Li3WCo4O8 (C2/m) by PBE+U => highest spin magnetic moment among all atomic sites 2.690 μ_B
manganese bismuth vanadium oxide MnBi2VO6 (C2/c) by r²SCAN => highest spin magnetic moment among all atomic sites 3.870 μ_B
sodium cobalt tin oxide Na2CoSnO4 (C2/m), under biaxial strain of +1% in the (001) plane by r²SCAN => highest spin magnetic moment among all atomic sites 2.575 μ_B, energy relative to the unstrained structure 1.492 meV/atom, mean biaxial stress (tension positive) 2.099 GPa
Ni2Rb2Si2O7 (P-31m) by r²SCAN => highest spin magnetic moment among all atomic sites 1.720 μ_B